MS-PBEl predicts that a Pd-for-Pt substitution in BaPt$_2$Al$_2$ (I4/mmm) (10% Pd) has a N(E) within ~0.4 eV of E$_F$ of 0.451 states/eV per atom.

TM predicts that an Ir-for-Ru substitution in MgSc$_3$Ru$_2$ (P4/mmm) (1 in 8) has a N(E) within ~0.4 eV of E$_F$ of 0.526 states/eV per atom.

rev-vdW-DF2 predicts that a neutral Rh monovacancy in Ir$_2$RhAl$_3$ (P4/mmm) (24-atom cell) has a N(E) within ~0.4 eV of E$_F$ of 0.251 states/eV per atom.

DFT-r2SCAN predicts that Sc$_2$Pt$_2$Ga (Immm) has a N(E) within ~0.4 eV of E$_F$ of 0.604 states/eV per atom.

DFT-PBEsol gives a Cr-for-Hf substitution in AlB2-type hafnium diboride (P6/mmm) (1 in 8) (remark: doubtful) a N(E) within ~0.4 eV of E$_F$ of 0.215 states/eV per atom, a net μ$_{spin}$ per cell of 0.007 Bohr magnetons and a largest local magnetic moment (spin contribution) of 0.007 Bohr magnetons.

DFT-PBEsol gives a Si-for-Ga substitution in Nb$_6$PdGa (Pm$\bar{3}$) (1 in 4) a N(E) within ~0.4 eV of E$_F$ of 1.191 states/eV per atom.

DFT-HSE06 predicts that Li substituting for Cu in MgPd2Cu (C2/m) (1 in 8) has a N(E) within ~0.4 eV of E$_F$ of 0.165 states/eV per atom.

DFT-HSE06 predicts that Re substituting for Mo (14-fold site) in Ta2Mo3 (I4/mmm) (1 in 15) has a N(E) within ~0.4 eV of E$_F$ of 0.419 states/eV per atom.

HSE03 predicts that a neutral Ti-on-Nb antisite defect (next to 8 Nb) in TiNb$_3$ (Fm$\bar{3}$m) (32-atom cell) has a N(E) within ~0.4 eV of E$_F$ of 1.460 states/eV per atom.

vdW-DF2 predicts that HfCr$_2$Al$_5$ (C2/m) has a N(E) within ~0.4 eV of E$_F$ of 0.635 states/eV per atom.

HISS predicts that Rh3AuZn4 (Pmmm) has a N(E) within ~0.4 eV of E$_F$ of 0.220 states/eV per atom.

DFT-HSE06 gives La$_6$CuSe$_5$ (C2/m) a N(E) within ~0.4 eV of E$_F$ of 0.472 states/eV per atom.

DFT (LDA) predicts that NbO (Pm-3m) has a N(E) within ~0.4 eV of E$_F$ of 0.417 states/eV per atom.

DFT-PBEsol gives a neutral interstitial O atom in TaPd$_6$Al (P4/mmm) (32-atom cell) a N(E) within ~0.4 eV of E$_F$ of 0.328 states/eV per atom.

SOGGA gives a sheet of TaPtS2Se2 a N(E) within ~0.4 eV of E$_F$ of 0.479 states/eV per atom.

rSCAN predicts that Ca$_3$Ag$_2$Al$_9$ (C2/m) has a N(E) within ~0.4 eV of E$_F$ of 0.241 states/eV per atom.